Simulation summary

## α-cristobalite SiO2(101) with 4.9 single silanols per nm², band of the bend of CH bonded to two C and Ru (mixed with the skeletal bend at CH bonded to two C and Ru; the 5th highest in wavenumber of 8 such; one mode per cell) at the reacting site after the step Ru(chd)(CO)3 → Ru(chd)(CO)2* + CO (chd = 1,3-cyclohexadiene), 1.6 nm² cell
r2SCAN+rVV10 results
remark: not checked against measurements; the product may have lower forms
infrared intensity I_⊥ (per cell, field perpendicular to the surface plane): 6.5 km/mol

## (0001)-oriented β-Si3N4 with 6.0 NH2 and 6.0 NH surface species per nm², band of the Si-N stretch of NH2 bonded to Hf and Si (mixed with the motion of the slab's own bonds; 5 modes per cell) at the reacting site before the step N-HfCl3* + NH3 → N-HfCl2(NH2)* + HCl (earlier: HfCl4 binds at N-H and loses Cl as HCl), in-plane cell area of 1.5 nm²
rev-vdW-DF2 results
remark: not checked against measurements
infrared intensity I_⊥ (per cell, field perpendicular to the surface plane): 130 km/mol